vysotskite (palladium(II) sulfide) [P4_2/m, #84], Fe_Pd defect (site 2 of 3), substituted fraction x = 1/16
functional: DFT (r2SCAN)
remark: doubtful: the run may have ended in a false, metastable or unconverged electronic or spin state
mean distance from the doped site to its 4 nearest neighbours: 2.295 Å

MoReS3Se [P2/m, #10], 2D sheet, 1 layer thick
functional: DFT (r2SCAN)
calculated band gap: 0.00 eV

Ca2AsI [R-3m, #166], (11-20) surface, 10.8 Å thick
functional: DFT (r2SCAN)
calculated smallest direct gap: 1.616 eV

Ta2MoSi2C5 [P3m1], Ga substituting for Si (site 1 of 2), 1 in 8
functional: optB86b-vdW
density of states within about 0.4 eV of the Fermi level: 0.411 states/eV per atom

HfTa2Nb3N6 [P-6m2, #187], C_N defect (next to 6 Nb), substituted fraction x = 1/24
functional: BEEF-vdW
density of states within about 0.4 eV of the Fermi level: 0.261 states/eV per atom

Ag2PdCoF6 [P-1, #2], (110) surface, 6.4 Å thick
functional: DFT (PBEsol)
largest spin moment on one atom: 2.845 μB

Rb2NaMnO4 [P21/m], Tc substituting for Mn, 1 in 4
functional: DD-RSH-CAM
calculated gap between filled and empty levels: 4.169 eV
largest spin moment on one atom: 2.327 μB

CaBiO2I [Cmcm, #63], (110) surface, 20.9 Å thick
functional: DFT-LDA
electron affinity: 2.79 eV

NiCu2Si [I-4m2, #119], (100) surface, 7.2 Å thick
functional: MACE-MPA-0 (machine-learned potential)
surface energy: 1.57 J/m²

Cu2CdSiSe4 [Pmn21], Sn substituting for Si, 1 in 4
functional: PBE0-1/3
calculated widest gap near the Fermi level: 2.572 eV
calculated gap between filled and empty levels: 2.572 eV

NbW3 [Immm, #71]
functional: DFT (PBEsol)
volume: 16.0 Å³ per atom

ScCoTiSi2 [C2/m, #12], Mn_Co defect, substituted fraction x = 1/6
functional: DFT (r2SCAN)
density of states within about 0.4 eV of the Fermi level: 0.600 states/eV per atom

TiWMoAl [F-43m], (110) surface, 4.4 Å film
functional: DFT (r2SCAN)
density of states within about 0.2 eV of the Fermi level: 1.019 states/eV per atom

Sc5Cu4Al, film with its surfaces parallel to the (101) planes, t_film ≈ 13 Å, surface ∥ parent {510}_cubic
functional: DFT (r2SCAN)
work function: 3.58 eV

Pd4Ag3 [I4/mmm, #139]
functional: r2SCAN+D3(BJ)-ATM
calculated band gap: 0.00 eV

Pd3Au2In3 [P63/mcm], Ag substituting for Au, 1 in 8
functional: GAM
density of states within about 0.4 eV of the Fermi level: 0.413 states/eV per atom